Compound	Space group	Case	Functional	Remark	Result	observed
CdIn2S4	Fd-3m	-	r²SCAN	-	mean linear thermal expansion at 300 K 8.5 ppm/K; mean linear thermal expansion from 300 to 1000 K 9.2 ppm/K; fully quasi harmonic thermal expansion at 300 K 8.9 ppm/K; mean Gruneisen parameter at 300 K 1.13; thermal pressure at 300 K 1.9 MPa/K; zero point swelling 0.45 % of volume	linear thermal expansion coefficient 8.4 10⁻⁶/K (spinel, 298 K)
monoclinic RbVF$_4$·2H$_2$O	C2/c	-	r²SCAN+U	-	rms displacement at 298 K (O, a) 0.139 Å; rms displacement at 298 K (O, b) 0.173 Å; rms displacement at 298 K (O, c) 0.139 Å; rms displacement at 298 K (H, a) 0.167 Å; rms displacement at 298 K (H, b) 0.200 Å; rms displacement at 298 K (H, c) 0.173 Å	-
monoclinic tungstia (WO$_3$)	P2$_1$/c	electron transport	r²SCAN + SOC	-	highest power factor over relaxation time (300 K) 13 ×10¹⁰ W/(m K² s); highest power factor over relaxation time (600 K) 30 ×10¹⁰ W/(m K² s); highest power factor over relaxation time (900 K) 55 ×10¹⁰ W/(m K² s)	-
orthorhombic calcium rhodium boride (Ca$_3$Rh$_8$B$_6$)	Fmmm	-	r²SCAN + SOC	The undoped crystal's own electrons and holes change the coefficient by 10 μV/K or more up to 10²¹ per cm³ at 300 K, up to 10²¹ at 600 K and up to 10²¹ at 900 K, and the second set's often at heavier doping and lower temperature too. Those values, of which some even have their sign reversed, hang on the overlap, and on giving electrons and holes the same relaxation time. r2SCAN can close a real gap	undoped carriers of each sign (300 K) 2e+21 per cm³; undoped carriers of each sign (600 K) 2.1e+21 per cm³; undoped carriers of each sign (900 K) 2.3e+21 per cm³	-
hexagonal HfPdGa intermetallic	P$\bar{6}$2c	-	r²SCAN	-	plasma energy 1.9 eV; root mean square Fermi speed 0.25 ×10⁶ m/s; coupling weighted logarithmic mean phonon energy 9.1 meV; coupling weighted root mean square phonon energy 12 meV; lambda times mean square phonon energy 83 meV²; phonon energy below which half of lambda lies 9.9 meV	-
cubic nickelous nitrate (Ni(NO$_3$)$_2$)	Pa$\bar{3}$	-	r²SCAN+U	without LO-TO splitting	top optical phonon 1481 cm⁻¹	-
double perovskite Ba$_2$HoRuO$_6$	-	-	r²SCAN	-	highest mode slope 7.6 cm-1/GPa; highest mode Gruneisen parameter 1.50; least Gruneisen parameter of modes from 50 cm-1 -2.3; bulk modulus 153 GPa	-
monoclinic YVOSe$_2$	C2/m	temperature: 600 K	r²SCAN	-	cubic forces at classical thermal displacements percent of harmonic 24; four phonon percent of heat carrying phonons scattering 15; tunnelling percent of conductivity 16	-
orthorhombic tellurium(VI) oxide (TeO$_3$)	Pnma	-	r²SCAN	-	rms displacement along one axis at 298 K (Te) 0.048 Å; rms displacement along one axis at 298 K (O) 0.075 Å	-
monoclinic yttrium oxyorthogermanate (Y$_2$GeO$_5$)	P2$_1$/c	p-type carriers	r²SCAN + SOC	-	Seebeck coefficient at 300 K (doping 1e+18 per cm³) 719 μV/K; Seebeck coefficient at 300 K (doping 1e+19 per cm³) 520 μV/K; Seebeck coefficient at 300 K (doping 1e+20 per cm³) 322 μV/K; Seebeck coefficient at 300 K (doping 1e+21 per cm³) 122 μV/K	-
hexagonal germanium(II) iodide (GeI$_2$)	P6$_3$mc	-	r²SCAN and r²SCAN+rVV10	-	refractive indices for light polarised (across c) 2.874; refractive indices for light polarised (along c) 2.292	-
BaSrAs2	P-62m	electrons	r²SCAN + SOC	The undoped crystal's own electrons and holes change the coefficient by 10 μV/K or more up to 10¹⁸ per cm³ at 600 K and up to 10¹⁹ at 900 K, and the second set's often at heavier doping and lower temperature too. Those values hang on the gap, and on giving electrons and holes the same relaxation time. r2SCAN usually makes a gap too narrow. HSE06 gives these bands a gap of 0.82 eV	highest power factor over relaxation time (300 K) 23 ×10¹⁰ W/(m K² s); highest power factor over relaxation time (600 K) 53 ×10¹⁰ W/(m K² s); highest power factor over relaxation time (900 K) 76 ×10¹⁰ W/(m K² s)	-
trigonal BaSiTeO$_6$	P$\bar{3}$1c	temperature: 600 K	r²SCAN	-	frequency below which heat is carried in 100 nm grains (50%) 94 cm-1; frequency below which heat is carried in 100 nm grains (90%) 307 cm-1	-
orthorhombic strontium phosphide (Sr$_3$P$_4$)	Fdd2	-	r²SCAN+rVV10	-	rms displacement at 298 K (Sr, a) 0.097 Å; rms displacement at 298 K (Sr, b) 0.101 Å; rms displacement at 298 K (Sr, c) 0.096 Å; rms displacement at 298 K (P, a) 0.096 Å; rms displacement at 298 K (P, b) 0.096 Å; rms displacement at 298 K (P, c) 0.093 Å	-
CuAl2-type Ta$_2$Ni	I4/mcm	-	r²SCAN	-	rms displacement at 298 K (Ta, c) 0.062 Å; rms displacement at 298 K (Ta, perpendicular to c) 0.063 Å; rms displacement at 298 K (Ni, c) 0.055 Å; rms displacement at 298 K (Ni, perpendicular to c) 0.063 Å	-
CaZrN2	R-3m	electrons	HSE06 + SOC	-	Seebeck coefficient at 900 K (doping 1e+18 per cm³) -617 μV/K; Seebeck coefficient at 900 K (doping 1e+19 per cm³) -419 μV/K; Seebeck coefficient at 900 K (doping 1e+20 per cm³) -228 μV/K; Seebeck coefficient at 900 K (doping 1e+21 per cm³) -79 μV/K	-
hexagonal manganese palladium arsenide (MnPdAs)	P$\bar{6}$2m	-	r²SCAN	without LO-TO splitting	top optical phonon 223 cm⁻¹	-
tetragonal yttrium cobalt boride (YCo$_2$B$_2$)	I4/mmm	-	r²SCAN	-	rms displacement along one axis at 0 K (Y) 0.036 Å; rms displacement along one axis at 0 K (Co) 0.035 Å; rms displacement along one axis at 0 K (B) 0.058 Å	-
calcite-type GaBO3	R-3c	at 600 K	r²SCAN	-	lattice thermal conductivity 8.2 W/(m K); isotopically pure lattice thermal conductivity 8.4 W/(m K); lattice thermal conductivity in 100 nm grains 6.5 W/(m K); lattice thermal diffusivity 2.0 mm²/s; isochoric heat capacity 4.05 MJ/(m³ K); heat capacity weighted anharmonic linewidth percent of frequency 2.4	-
triclinic iron oxide (Fe$_{12}$O$_{13}$)	P1	-	r²SCAN+U	-	vibrational free energy (50 K) 56 meV/atom; vibrational free energy (100 K) 54 meV/atom; vibrational free energy (200 K) 45 meV/atom; vibrational free energy (298 K) 28 meV/atom; vibrational free energy (600 K) -65 meV/atom; vibrational free energy (1000 K) -244 meV/atom	-
hexagonal zirconium tin nitride (Zr$_5$Sn$_3$N)	P6$_3$/mcm	-	PBEsol + SOC	-	phonon energy below which half of the resistivity at 77 K lies 13 meV	-
tetragonal Cd$_2$SnGeP$_4$	I$\bar{4}$	p-type carriers	HSE06 + SOC	-	highest power factor over relaxation time (with a coefficient of at least 100 microvolt per K, 300 K) 11 ×10¹⁰ W/(m K² s)	-
tetragonal tin molybdenum oxide (Sn$_2$MoO$_6$)	P4$_2$/mnm	-	HSE06	-	electronic permittivity 4.68; refractive index 2.16; birefringence 0.134; reflectance below the gap 0.135; electronic polarisability 14.1 Å³ per formula unit	-
monoclinic Ca$_3$AsP	P2$_1$/c	temperature: 600 K	r²SCAN+rVV10	-	lattice thermal conductivity (a) 1.4 W/(m K); lattice thermal conductivity (b) 1.1 W/(m K); lattice thermal conductivity (c) 1.4 W/(m K)	-
dysprosium ferrite orthoferrite	-	temperature: 600 K	r²SCAN+U	-	lattice thermal conductivity 2.9 W/(m K); isotopically pure lattice thermal conductivity 2.9 W/(m K); lattice thermal conductivity in 100 nm grains 2.3 W/(m K); lattice thermal diffusivity 0.83 mm²/s; isochoric heat capacity 3.46 MJ/(m³ K); heat capacity weighted anharmonic linewidth percent of frequency 5.4	-
normal spinel dimagnesium titanate	-	-	r²SCAN	-	isochoric specific heat at 298 K 0.785 J/(g K)	-
monoclinic Bi$_2$P$_4$O$_{13}$	C2/c	-	r²SCAN	-	strongest infrared line 1137 cm-1; strongest infrared line's intensity 4026 km/mol; total infrared intensity 18376 km/mol; highest polar longitudinal frequency 1262 cm-1	-
orthorhombic barium calcium manganese telluride (BaCaMnTe$_3$)	Cmcm	-	r²SCAN+rVV10 and PBEsol+U	-	static permittivity 12.7	-
NdFe3(BO3)4	#155	at 300 K	r²SCAN+U	-	lattice thermal conductivity within one 100 nm grain (a) 3.1 W/(m K); lattice thermal conductivity within one 100 nm grain (b) 3.1 W/(m K); lattice thermal conductivity within one 100 nm grain (c) 3.6 W/(m K)	-
tetragonal AgInSiSe$_4$	I$\bar{4}$	-	r²SCAN+rVV10	-	rms displacement at 298 K (Se, c) 0.117 Å; rms displacement at 298 K (Se, perpendicular to c) 0.111 Å	-
tetragonal Sr$_3$BN$_3$	P4/mmm	electron transport	r²SCAN + SOC	The undoped crystal's own electrons and holes change the coefficient by 10 μV/K or more up to 10¹⁸ per cm³ at 900 K, and the second set's often at heavier doping and lower temperature too. Those values hang on the gap, and on giving electrons and holes the same relaxation time. r2SCAN usually makes a gap too narrow. HSE06 gives these bands a gap of 1.30 eV	Seebeck coefficient at 600 K (doping 1e+18 per cm³) -451 μV/K; Seebeck coefficient at 600 K (doping 1e+19 per cm³) -258 μV/K; Seebeck coefficient at 600 K (doping 1e+20 per cm³) -98 μV/K	-
monoclinic zinc nickel oxide (Zn$_2$Ni$_3$O$_8$)	C2/m	p-type carriers	r²SCAN+U + SOC	The undoped crystal's own electrons and holes change the coefficient by 10 μV/K or more up to 10¹⁹ per cm³ at 900 K, and the second set's often at heavier doping and lower temperature too. Those values hang on the gap, and on giving electrons and holes the same relaxation time. HSE06 gives these bands a gap of 2.32 eV	highest power factor over relaxation time (300 K) 13 ×10¹⁰ W/(m K² s); highest power factor over relaxation time (600 K) 21 ×10¹⁰ W/(m K² s); highest power factor over relaxation time (900 K) 24 ×10¹⁰ W/(m K² s)	-